Simulation summary

| Formula | Space group | Case | measured | Theory | Remark | Result |
|---|---|---|---|---|---|---|
| SnGeSe4 | I-4 | 1 + 1 superlattice | - | DD-PBE0 | - | strong optical absorption onset E_onset at 10 μm⁻¹ 2.745 eV; R at 589 nm 23.87 %; index of refraction n for 589 nm light 2.910; extinction coefficient k at 589 nm 0.000; index of refraction n for 193 nm light 1.978; extinction coefficient k at 193 nm 1.781 |
| SrPbH2O2ClBr | P3m1, no. 156 | 1 + 1 superlattice | - | TASK | - | strong optical absorption onset E_onset at 10 μm⁻¹ 5.691 eV; R at 589 nm 7.616 %; index of refraction n for 589 nm light 1.762; extinction coefficient k at 589 nm 0.000; index of refraction n for 193 nm light 2.452; extinction coefficient k at 193 nm 0.393 |
| Cu2AlGaS4 | I-4, no. 82 | 1 + 1 superlattice | - | r2SCAN | - | strong optical absorption onset E_onset at 10 μm⁻¹ 2.686 eV; R at 589 nm 23.49 %; index of refraction n for 589 nm light 2.875; extinction coefficient k at 589 nm 0.125; index of refraction n for 193 nm light 2.585; extinction coefficient k at 193 nm 1.686 |
| K2Na2PoTe | P4/nmm, no. 129 | 2 + 2 superlattice | - | r2SCAN | - | strong optical absorption onset E_onset at 10 μm⁻¹ 3.332 eV; R at 589 nm 17.07 %; index of refraction n for 589 nm light 2.408; extinction coefficient k at 589 nm 0.023; index of refraction n for 193 nm light 1.244; extinction coefficient k at 193 nm 1.684 |
| GeSe2 | I-42d, no. 122 | - | GeSe2 (phase not stated): refractive index 2.65 (at 589 nm, least principal value) | HSE06 | - | strong optical absorption onset E_onset at 10 μm⁻¹ 3.048 eV; R at 589 nm 22.89 %; index of refraction n for 589 nm light 2.834; extinction coefficient k at 589 nm 0.000; index of refraction n for 193 nm light 1.934; extinction coefficient k at 193 nm 1.960 |
| LiBSe2 | I-42d, no. 122 | - | - | HSE06 | - | strong optical absorption onset E_onset at 10 μm⁻¹ 4.600 eV; R at 589 nm 18.56 %; index of refraction n for 589 nm light 2.514; extinction coefficient k at 589 nm 0.000; index of refraction n for 193 nm light 3.037; extinction coefficient k at 193 nm 2.002 |
| Ge2STe | Pm | - | - | LAK | - | strong optical absorption onset E_onset at 10 μm⁻¹ 1.006 eV; R at 589 nm 41.22 %; extinction coefficient k at 589 nm 1.167; index of refraction n for 193 nm light 1.295; extinction coefficient k at 193 nm 2.279 |
| InN | P42/mnm, no. 136 | - | - | B1WC | doubtful: the result may have an error that comes from the set-up or the analysis | strong optical absorption onset E_onset at 10 μm⁻¹ 1.941 eV |